Calculated properties

TM gives CdIn6Y3Zn2 (space group C2/m, monoclinic) (remark: doubtful: it includes the strain energy of another functional's geometry) a ΔH_mix relative to YZnIn2 (P4/mmm) and YCdIn2 (P4/mmm) of 3.414 meV atom⁻¹.